{"compound": "Li3Ga2AlS3O3", "space_group": "P1", "method": "WC", "volume [Å³ per atom]": 13}
{"compound": "ordered Hf0.5Zr0.5S2", "space_group": "C2/m, monoclinic", "system": "free-standing 2D crystal, 1-layer-thick film", "method": "r2SCAN+D3(BJ)", "ionization potential [eV]": 6.7}